DD-PBE0 on HSE06 geometries predicts that a substitutional vanadium dopant in diamond-cubic germanium in Fd-3m (at the measured lattice, charge -1, spin 1, about Td symmetry, nucleus: Ge with 3 Ge at 2.44 Å and 1 V at 2.47 Å, 2.47 Å from the atom with the most spin, mean of 4 alike) (remark: the isotropic part lacks core polarization) has an a_iso(⁷³Ge) of 21.7 MHz and an anisotropic ⁷³Ge hyperfine coupling constant b (A∥ = a + 2b) of 0.93 MHz.